Relaxed structures from a DFT study of these cases:
- bulk polar (Pca21) Hf0.5Zr0.5O2; ordered alloy, stress-free
- bulk rock-salt NbN; stress-free
- a shorted capacitor of polar (Pca21) Hf0.5Zr0.5O2 (001) between Nb-ended NbN(111) electrodes; 8 cation planes thick, ordered alloy, rock-salt NbN strained to fit the film, abrupt single-domain model

They can include metastable forms, forms that only their symmetry keeps from distorting, and reference structures, such as a clean host or a free molecule. Many lattices were held, and may come from another functional. Learned potentials proposed many of the starting structures, and made any amorphous part.

A periodic stack of film and electrode (24 Hf, 30 N, 40 Nb, 96 O and 24 Zr atoms), relaxed in r2SCAN+rVV10 with its third lattice vector free:
214
Lattice="5.2453 0 0 0.0046 15.1053 0 -1.7009 -3.665 31.1507" pbc="T T T"
Zr 2.599 7.521 0.019
Hf 5.235 10.123 0.018
O 0.88 1.494 0.73
O 0.863 6.596 0.716
O 3.522 10.996 0.694
O 3.566 0.95 0.784
O 3.492 5.906 0.78
O 0.896 11.627 0.917
O 1.43 3.968 1.016
O 4.148 8.571 1.047
O 4.101 3.535 1.139
O 1.502 9.013 1.067
O 4.061 13.586 1.101
O 1.426 14.054 1.086
Zr 2.817 -0.09 2.428
Hf 0.197 2.541 2.407
Zr 2.811 4.879 2.449
Hf 0.203 7.604 2.435
Zr 2.814 10.065 2.425
Hf 0.201 12.721 2.477
O 4.579 0.927 3.242
O 1.958 1.593 3.188
O 4.567 5.963 3.216
O 1.952 6.615 3.153
O 4.57 11.03 3.213
O 1.942 11.674 3.264
O 3.858 8.645 3.639
O 3.873 3.574 3.705
O 1.215 3.938 3.657
O 1.217 8.985 3.655
O 3.87 13.673 3.703
O 1.244 14.054 3.709
Zr 2.508 7.614 4.942
Hf -0.135 -0.09 4.996
Zr 2.492 2.572 4.981
Hf -0.131 4.926 4.97
Hf -0.123 9.98 4.952
Zr 2.502 12.667 5.012
O 3.36 0.889 5.711
O 0.738 1.583 5.734
O 3.373 5.922 5.691
O 0.749 6.608 5.698
O 3.38 10.961 5.703
O 0.74 11.647 5.734
O 4.077 3.567 6.247
O 1.434 3.959 6.229
O 4.09 8.599 6.206
O 1.447 8.981 6.208
O 4.078 13.642 6.248
O 1.431 14.031 6.248
Zr 2.817 -0.079 7.524
Hf 0.208 2.606 7.515
Zr 2.833 4.943 7.51
Hf 0.212 7.625 7.483
Zr 2.828 9.971 7.493
Hf 0.202 12.665 7.509
O 4.593 0.915 8.23
O 1.956 1.624 8.235
O 4.592 5.945 8.238
O 1.96 6.643 8.215
O 4.58 10.983 8.246
O 1.96 11.678 8.211
O 3.894 3.577 8.79
O 1.255 3.971 8.786
O 3.888 8.603 8.752
O 1.246 8.992 8.758
O 3.891 13.652 8.769
O 1.244 14.033 8.766
Hf -0.13 -0.087 10.027
Hf -0.126 4.932 10.044
Zr 2.495 7.617 10.042
Hf -0.132 9.956 10.021
Zr 2.498 12.656 10.023
Zr 2.488 2.605 10.065
O 3.348 0.881 10.706
O 0.722 1.597 10.788
O 3.376 5.917 10.763
O 0.728 6.621 10.771
O 3.375 10.965 10.756
O 0.739 11.641 10.765
O 1.424 -1.084 11.267
O 4.08 3.574 11.338
O 1.426 3.975 11.341
O 4.074 8.599 11.285
O 1.424 8.994 11.296
O 4.069 13.654 11.29
Zr 2.793 -0.074 12.537
Hf 0.188 12.673 12.531
Hf 0.225 2.611 12.61
Zr 2.858 4.949 12.594
Hf 0.209 7.638 12.576
Zr 2.815 9.984 12.556
O 1.994 1.658 13.237
O 1.992 6.685 13.217
O -0.691 0.923 13.29
O -0.705 11.044 13.349
O 1.907 11.653 13.303
O -0.678 6.004 13.446
O 3.834 -1.445 13.82
O 1.201 -1.07 13.766
O 3.92 8.656 13.785
O 3.953 3.582 13.885
O 1.304 4.022 13.904
O 1.259 9.01 13.853
Hf -0.182 -0.161 15.047
Zr 2.449 2.646 15.145
Zr 2.548 7.651 15.063
Hf -0.156 10.033 15.11
Zr 2.459 12.622 15.115
Hf -0.147 4.882 15.222
O 0.817 1.489 15.629
O 1.175 6.34 15.828
O 3.406 11.036 15.952
O 0.781 11.608 15.989
O 3.577 1.144 16.09
O 3.777 6.223 16.143
O 1.341 -1.038 16.235
O 3.897 -1.429 16.34
O 4.031 8.688 16.262
O 3.814 3.711 16.405
O 1.317 8.865 16.362
O 1.208 3.74 16.515
Hf -0.202 2.195 17.332
Zr 2.455 5.229 17.515
Hf 0.018 7.512 17.495
Hf 0.13 12.878 17.536
Zr 2.797 -0.113 17.717
Zr 2.73 9.647 17.672
O 0.546 5.677 18.119
O 1.491 1.676 18.561
N 1.524 -1.532 18.918
O 4.138 3.242 18.901
O 1.493 10.812 18.91
O 4.14 11.935 18.927
Nb 0.351 0.115 19.763
Nb 3.292 7.636 19.986
Nb 3.173 1.659 20.08
Nb 0.632 6.076 20.141
Nb 0.633 9.155 20.097
Nb 3.264 -1.525 20.188
Nb 0.642 3.099 20.164
Nb 3.271 4.586 20.304
Nb 0.616 12.143 20.283
Nb 3.21 10.643 20.352
N 1.39 1.423 21.224
N 4.072 0.041 21.342
N 1.514 7.633 21.29
N -1.013 3.001 21.546
N 1.52 4.56 21.501
N -1.144 6.171 21.509
N -1.145 9.104 21.527
N 1.49 10.652 21.524
O 1.564 -1.638 21.74
N -1.06 12.143 21.654
Nb 2.341 2.896 22.695
Nb 2.291 0.186 22.786
Nb -0.105 1.344 22.761
Nb -0.17 4.65 22.833
Nb 2.225 6.2 22.781
Nb -0.12 7.599 22.824
Nb 2.239 9.019 22.836
Nb -0.291 -1.322 22.933
Nb -0.095 10.481 22.956
Nb 2.413 11.923 23.084
N 3.212 4.564 23.892
N 3.2 -1.464 24.031
N 3.368 1.524 24.037
N 0.605 3.027 24.048
N 3.302 7.578 24.037
N 3.33 10.473 24.237
N 0.59 12.13 24.185
N 0.715 -0.013 24.319
N 0.63 6.082 24.279
N 0.579 9.028 24.364
Nb -1.204 3.116 25.336
Nb -1.168 -0.011 25.418
Nb 1.637 1.601 25.382
Nb 1.635 4.483 25.364
Nb -1.218 6.036 25.369
Nb -1.173 -2.959 25.504
Nb 1.642 -1.587 25.51
Nb 1.636 7.586 25.513
Nb -1.257 8.988 25.562
Nb 1.539 10.561 25.588
N -0.246 1.551 26.825
N -0.228 4.506 26.826
N -0.175 -1.459 26.888
N 2.401 0.063 26.873
N 2.384 3.017 26.887
N 2.394 6.009 26.892
N -0.244 7.536 26.933
N 2.393 -3.067 27.025
N -0.28 10.532 26.992
N 2.345 9.049 27.06
Nb -1.113 0.023 28.236
Nb 1.462 1.542 28.221
Nb -1.129 3.024 28.19
Nb 1.521 4.504 28.171
Nb -1.096 5.984 28.19
Nb -1.071 -2.984 28.263
Nb 1.56 -1.445 28.268
Nb 1.485 7.476 28.307
Nb -1.1 9 28.405
Nb 1.512 10.554 28.437
O -0.209 4.493 29.499
O 2.414 5.908 29.513
O 2.353 0.169 29.612
O -0.35 1.555 29.551
O 2.323 3.038 29.561
O -0.273 7.346 29.649
Zr 0.81 -1.264 31.044
Zr 0.823 8.981 31.039
Hf 3.411 11.336 31.049
Hf 3.44 1.283 31.11
